Simulation summary

GGA-PBEsol predicts that the (11-20) VW2CN2 surface [No. 187] (4.3 Å thin film) has a surface energy σ of 3.6 J m⁻². PET-OMat-S (machine-learned potential) predicts that a (110)-oriented surface of WMn2Si (tungsten manganese silicide) [No. 225] (4.1 Å thin film) has a surface energy σ of 2.4 J m⁻². PET-OMat-S (machine-learned potential) gives the (10-10) intermetallic Sc3Pt4In surface [No. 166] (6.6 Å thin film) a surface energy σ of 1.2 J m⁻². HSE gives the (100) intermetallic Au2CuSn3 surface [No. 12] (13.0 Å thin film) (remark: doubtful: it includes the strain energy of another functional's geometry) a surface energy σ of 0.8 J m⁻². r²SCAN predicts that a (110)-oriented surface of NaSrAs (sodium strontium arsenide) [No. 216] (15.1 Å thin film) has a surface energy σ of 0.6 J m⁻². OFR2 predicts that a (110)-oriented surface of TiWCr2N2 (titanium tungsten chromium nitride) [No. 99] (8.3 Å thin film) (remark: doubtful: it includes the strain energy of another functional's geometry) has a surface energy σ of 2.1 J m⁻². r²SCAN predicts that the (010) Hf4NbC2N3 surface [No. 8] (4.5 Å thin film) has a surface energy σ of 1.8 J m⁻². GGA-PBEsol gives a (101)-oriented surface of HfTi2Ge2 (hafnium titanium germanide) [No. 127] (12.2 Å thin film) a surface energy σ of 2.3 J m⁻². r²SCAN predicts that the (10-10) AcOH surface [No. 166] (6.0 Å thin film) (remark: doubtful: it includes the strain energy of another functional's geometry) has a surface energy σ of 1.1 J m⁻². DFT-LDA gives a (010)-oriented surface of IrTe5 (iridium telluride) [No. 12] (10.2 Å thin film) (remark: doubtful: it includes the strain energy of another functional's geometry) a surface energy σ of 0.7 J m⁻². r²SCAN predicts that a (010)-oriented surface of Sr3In4Ge2 (strontium indium germanide) [No. 12] (6.9 Å thin film) has a surface energy σ of 0.8 J m⁻². SevenNet-0 (machine-learned potential) gives the (10-11) surface of Sc4Pt2Ag [R-3m] (7.9 Å film) a surface energy σ of 1.1 J m⁻². MACE-MPA-0 (machine-learned potential) gives the (010) surface of Sc5AsSe5 [C2/m] (8.1 Å film) a surface energy σ of 0.4 J m⁻². r2SCAN+D3(BJ) gives the (010) Pt5PdGe2Si surface [No. 38] (22.8 Å thin film) (remark: doubtful: it includes the strain energy of another functional's geometry) a surface energy σ of 1.8 J m⁻². r²SCAN predicts that the (110) Nb6CP2 surface [No. 12] (9.5 Å thin film) has a surface energy σ of 2.7 J m⁻². r²SCAN predicts that a (100)-oriented surface of CaCo4As2 (calcium cobalt arsenide) [No. 136] (14.4 Å thin film) has a surface energy σ of 1.1 J m⁻². GGA-PBEsol gives the (010) surface of HfZrCu3 [Cmcm] (12.6 Å film) a surface energy σ of 1.9 J m⁻². GGA-PBEsol gives the (010) surface of CaLaCuTe3 [P21/m] (8.6 Å film) a surface energy σ of 0.6 J m⁻². r²SCAN predicts that a (100)-oriented surface of CaY2As2 (calcium yttrium arsenide) [No. 127] (11.6 Å thin film) has a surface energy σ of 1.4 J m⁻². HSE gives the (110) intermetallic MgTaPt2 surface [No. 123] (8.1 Å thin film) (remark: doubtful: it includes the strain energy of another functional's geometry) a surface energy σ of 2.1 J m⁻². GGA-PBEsol predicts that the (110) intermetallic TiRuPtAl surface [No. 99] (8.9 Å thin film) has a surface energy σ of 1.8 J m⁻². PBEsol+D3(BJ) predicts that the (11-20) SrBeAsH surface [No. 156] (7.9 Å thin film) (remark: doubtful: it includes the strain energy of another functional's geometry) has a surface energy σ of 1.3 J m⁻². DFT-LDA predicts that the (001) surface of Te [Pm-3m] (6.5 Å film) has a surface energy σ of 0.4 J m⁻². HSEsol gives the (100) CsNaPo surface [No. 129] (13.4 Å thin film) (remark: doubtful: it includes the strain energy of another functional's geometry) a surface energy σ of 0.3 J m⁻². HSE predicts that the (100) BaAgSF surface [No. 129] (16.8 Å thin film) has a surface energy σ of 0.6 J m⁻². GGA-PBEsol gives the (010) molybdenum diarsenide surface [No. 12] (4.9 Å thin film) a surface energy σ of 1.6 J m⁻². HSE predicts that the (100) intermetallic LaNiCuAl2 surface [No. 129] (10.6 Å thin film) (remark: doubtful: it includes the strain energy of another functional's geometry) has a surface energy σ of 1.3 J m⁻². r²SCAN gives the (010) potassium nitrite surface [No. 14] (4.8 Å thin film) a surface energy σ of 0.2 J m⁻². PET-MAD-S 1.6 (machine-learned potential) gives a (101)-oriented surface of V5GaGe2 (vanadium gallium germanide) [No. 140] (10.6 Å thin film) a surface energy σ of 2.2 J m⁻². HSE predicts that the (001) intermetallic V11Fe surface [No. 71] (6.2 Å thin film) (remark: doubtful: it includes the strain energy of another functional's geometry) has a surface energy σ of 2.9 J m⁻². GGA-PBEsol predicts that a (10-10)-oriented surface of Ta2NbP3 (tantalum niobium phosphide) [No. 155] (4.9 Å thin film) has a surface energy σ of 2.6 J m⁻². SCAN+rVV10 predicts that a (010)-oriented surface of YbPtGe (ytterbium platinum germanide) [No. 62] (4.4 Å thin film) (remark: doubtful: it includes the strain energy of another functional's geometry) has a surface energy σ of 1.4 J m⁻².